Simulation summary

NiCuMg₂Ge₂(010) surface (Ibam, orthorhombic) (12.3 Å film) was studied in r2SCAN, where its work function φ equals 3.7 eV. Within PBEsol, the Gd_{In} defect in delafossite InCuO₂ (1 in 7) is found to have a unit cell dimension a of 3.348 Å, a c lattice constant of 17.23 Å, an average distance from the dopant site to its 6 nearest neighbors of 2.295 Å and a lattice volume change on a per-atom basis of 2.199 %. Within AM05, SnSc₅ZrMg (Amm2, orthorhombic) (remark: doubtful: it includes the strain energy of another functional's geometry) is found to have a mixing enthalpy with respect to P-6m2 MgZr₆Sn and P-6m2 MgSc₆Sn of 15.46 meV/atom. The Ru_{Ta} defect in 1T-TaS₂ (1 in 9) was studied in r2SCAN+rVV10, where its electronic DOS in a window of about ±0.4 eV centered on the Fermi energy equals 0.375 states/eV per atom. Within MS0, FeNbB₄ (P6/mmm, hexagonal) is found to have an electronic DOS in a window of about ±0.4 eV centered on the Fermi energy of 0.326 states/eV per atom. Within r2SCAN, a neutral Pt vacancy in Sc3Ru2Pt (P-3m1) (36-atom cell) is found to have a mean outward displacement of first-shell atoms from the defect site of -0.054 Å and a maximum host-atom displacement of 0.076 Å. Within HSE06, Ag₄Pd₅Pt (P4/mmm, tetragonal) (remark: doubtful: it includes the strain energy of another functional's geometry) is found to have a heat of formation of -0.1 eV/atom. Within HSE06, Pd₅Hf₃(110) surface (P4/mmm, tetragonal) (7.2 Å film) is found to have a work function φ of 4.1 eV. The neutral Hfᵢ defect in Hf₆C₅ (R-3m, rhombohedral) (33-atom cell) was studied in r2SCAN+SOC, where its electronic DOS in a window of about ±0.4 eV centered on the Fermi energy equals 0.411 states/eV per atom. AlTa₃(010) surface (Cmcm, orthorhombic) (4.7 Å film) was studied in r2SCAN+rVV10+SOC, where its work function φ equals 4.6 eV. Within HSE06, Cs₂As₃ (Fmmm, orthorhombic) is found to have a heat of formation of -0.5 eV/atom. The neutral Va_{Ge} defect in IrRhSrGe₂ (I-4m2, tetragonal) (25-atom cell, from the pure elements) was studied in PBEsol, where its E_form equals 3.2 eV. Ag₂Sc₂C (R-3m, rhombohedral) was studied in LDA, where its electronic DOS in a window of about ±0.2 eV centered on the Fermi energy equals 0.469 states/eV per atom. Within r2SCAN+rVV10, AlPt₂Mg(100) surface (I4/mmm, tetragonal) (10.2 Å film) (remark: doubtful: it includes the strain energy of another functional's geometry) is found to have an E_surf of 1.8 J m⁻². Within PET-OMAD-S (machine-learned potential), K4InBr5 (I4/m) is found to have a heat of formation of -1.6 eV/atom. TaGdNaKO₅ (P4/nmm, tetragonal) was studied in PBEsol, where its unit cell dimension a equals 5.639 Å, its c lattice constant equals 8.221 Å, its ρ equals 6.102 g/cc, its average nearest-neighbor distance equals 2.112 Å and its minimum interatomic distance equals 1.851 Å. Within PET-OMat-S (machine-learned potential), Ag₈Ni (I4/mmm, tetragonal) is found to have an atomic volume of 17 Å³ per atom. Within WC, the (101) surface of Ba2CaCu2ZnO6 (P4/mmm) (7.3 Å film) is found to have an electronic DOS in a window of about ±0.2 eV centered on the Fermi energy of 0.463 states/eV per atom. Within HISS, AgW₆(10-10) surface (R-3, rhombohedral) (6.9 Å film) is found to have a work function φ of 4.8 eV. Within r2SCAN, Al₃NiCo₂(11-20) surface (P3m1, trigonal) (8.1 Å film) is found to have a net spin moment of 0.5 μ_B/atom. Within PET-OMAD-S (machine-learned potential), Cu₂AuRh(110) surface (P4/mmm, tetragonal) (3.9 Å film) is found to have an E_surf of 1.8 J m⁻². Within HISS, the Sn_{Sb} defect (site 1 of 3) in Zn₃AgBa₂Sb₄ (C222, orthorhombic) (1 in 12) is found to have an electronic DOS in a window of about ±0.4 eV centered on the Fermi energy of 0.183 states/eV per atom. The neutral Va_{Se} defect (site 2 of 2) in ordered SrS₀.₂Se₀.₈ (I4/mmm, tetragonal) (30-atom cell) was studied in r2SCAN, where its mean outward displacement of first-shell atoms from the defect site equals -0.013 Å and its maximum host-atom displacement equals 0.030 Å. The neutral Va_{Cu} defect (site 3 of 3) in Cu₁₂Ca (C2/m, monoclinic) (26-atom cell) was studied in HSE06, where its electronic DOS in a window of about ±0.4 eV centered on the Fermi energy equals 0.241 states/eV per atom.